Simulation summary

Compound & Symmetry & Theory & Result \\
\hline
BaAgGa & P213 & r²SCAN & bulk modulus K 42 GPa \\
Ba3Ag2In4 & C2/m & r²SCAN & wavelength of the dip in reflectivity 460 nm; reflectivity at the bottom of the spectral dip 43 % \\
Ag2SbSeS2 & Cmc21 & r²SCAN+rVV10 & electric field gradient Vzz at Ag -5.41 ×10²¹ V/m²; asymmetry parameter η of the Ag EFG tensor 0.68; electric field gradient Vzz at Sb -4.32 ×10²¹ V/m²; asymmetry parameter η of the Sb EFG tensor 0.43; magnitude of CQ(Sb) 56.7 MHz; frequency of the uppermost Sb NQR line 16.4 MHz \\
Na2Cu2TeO6 & C2/m & r²SCAN+U & Cu 3d orbital occupancy per atom 9.2; mean energy of the filled copper 3d states measured from the valence band edge -3.17 eV; Te 5s orbital occupancy per atom 0.7; mean energy of the filled tellurium 5s states measured from the valence band edge -9.49 eV; Te 5p orbital occupancy per atom 1.3; mean energy of the filled tellurium 5p states measured from the valence band edge -5.51 eV \\
Y4MgCu & F-43m & r²SCAN & volume scaling exponent of the magnetic moment 2.08; K 48.4 GPa \\
C18H17N3 & P-1 & r²SCAN+rVV10 & average Bader volume of C 9.7 Å^3; average Bader volume of H 6.6 Å^3; average Bader volume of N 20.9 Å^3 \\
Na3SrB5O10 & P-1 & r²SCAN & mh* (3° from b*) 5.3 m0; mh* at 18° from [101] 22 m0; mh* at 2° from [10−1] 38 m0 \\
C25H34O3 & P1 & r²SCAN+rVV10 & bulk modulus K 11 GPa \\
PbCd4Te5 & Imm2 & r²SCAN+rVV10 & average Bader volume of Pb 35.3 Å^3; average Bader volume of Cd 24.8 Å^3; average Bader volume of Te 46.6 Å^3 \\
Ti2PdAl & P4/mmm & r²SCAN & interband ε2 at 3 eV 14; interband ε2 at 5 eV 7.8 \\
LaZnAl & Ima2 & r²SCAN & interband ε2 at 0.5 eV 51; interband ε2 at 0.75 eV 49; interband ε2 at 1 eV 41; interband ε2 at 1.25 eV 39; interband ε2 at 1.5 eV 29; interband ε2 at 2 eV 25 \\
BiRhO3 & Cmcm & r²SCAN & E_f -1.10 eV per atom \\
ZrVPd6 & P4/mmm & r²SCAN & σ_abs/V for a small spherical nanoparticle in water at λ = 400–700 nm 8.3 μm²/μm³; σ_abs/V for a small spherical nanoparticle in water at λ = 700–1350 nm 2.5 μm²/μm³ \\
CrMn2InN & P4/mmm & r²SCAN & electric field gradient Vzz at N -1.70 ×10²¹ V/m²; asymmetry parameter η of the N EFG tensor 0.00; magnitude of CQ(N) 0.840 MHz; frequency of the uppermost N NQR line 0.630 MHz \\
Cu4Au3Al2 & P-1 & r²SCAN & density of states at the Fermi energy including spin-orbit interaction 0.29 per eV per atom \\
TlBa3Br7 & Cmcm & r²SCAN+rVV10 & computed VBM–CBM gap 3.90 eV \\